DFT results

Crystal, Space group, Case, measured, Functional, Remark, Result
CuPt-ordered InGaP2, R3m, interstitial P, -, HSE06, -, transition level ε(+1/0) measured from the VBM 0.69 eV; transition level ε(+1/0) measured down from the CBM 0.79 eV; transition level ε(0/−1) measured from the VBM 1.10 eV; transition level ε(0/−1) measured down from the CBM 0.38 eV
beta-Hf, -, "neutral lattice vacancy (v_{Hf}), Hf-rich limit", "Hf (α (hcp), P63/mmc): vacancy formation energy 2.45 eV", r2SCAN, -, defect formation enthalpy ΔH_f -1.33 eV
Co2ZrAl, Fm-3m, "(111) surface, ending in Zr over Co", -, r2SCAN, -, workfunction 2.67 eV
calcium vanadium oxide (Ca2V2O7), P-1, "(1 0 0) surface plane, top layer O, then O and O, from the bulk band edges", -, HSE06, -, E_vac − E_VBM 8.16 eV
antiperovskite Sr3SnO, Pm-3m, Sn on O's site, -, r²SCAN+rVV10 with HSE06 band edges, further charges may be stable, number of unpaired electrons in the -1 charge state 1
ScGdO3, Ia-3, configurationally random alloy, -, r2SCAN, -, energy of mixing 43.8 meV/atom; regular-solution coefficient of the mixing energy 0.438 eV per shared site; net spin magnetic moment per atom 0.00 μ_B/atom; volumetric mass density 6.05 g cm⁻³; (V − V_Vegard)/V_Vegard 0.1 %
barium gallium antimonide (Ba7Ga4Sb9), Pmmn, "(0 1 0) surface plane, top layer Ba, then Sb and 2 Sb", -, r²SCAN+rVV10, -, workfunction 2.67 eV
silver indium aluminum selenide (Ag3InAl2Se6), I-4, "(1 0 3) surface plane, top layer 2 Se, then Se and 3 Al, from the bulk band edges", -, HSE06, -, E_vac − E_CBM 4.51 eV
ZrSiO4, I41/amd, N on O's site next to Y on Zr's site, -, HSE06, the host may rearrange around N_O–Y_Zr(+1), spin magnetic moment in the +1 charge state 1 Bohr magnetons
ordered Hf0.5Zr0.5O2, Pc, "complex formed by a W atom occupying a Hf lattice site and an Al atom occupying a Zr lattice site (W_{Hf}–Al_{Zr}), ordered alloy structure", -, PBE0, -, transition level ε(+2/+1) measured from the VBM 1.12 eV; transition level ε(+1/0) measured from the VBM 3.73 eV; transition level ε(0/−1) measured from the VBM 4.14 eV; transition level ε(−1/−2) measured from the VBM 5.07 eV; transition level ε(−2/−3) measured from the VBM 5.48 eV
α-Ga4GeO8, -, O self-interstitial (O_{i}), -, HSE06, -, transition level ε(+2/+1) measured from the VBM 0.57 eV; transition level ε(+2/+1) measured down from the CBM 3.71 eV; transition level ε(+1/0) measured from the VBM 1.51 eV; transition level ε(+1/0) measured down from the CBM 2.77 eV; transition level ε(0/−2) measured from the VBM 2.65 eV; transition level ε(0/−2) measured down from the CBM 1.63 eV
Ge4SeS3, P-1, "Se on S's site, site 2i at 0.19 0.21 0.66, in the growth that favours it most", -, r²SCAN+rVV10 with HSE06 band edges, -, formation energy (E_F = E_g/2) 0.02 eV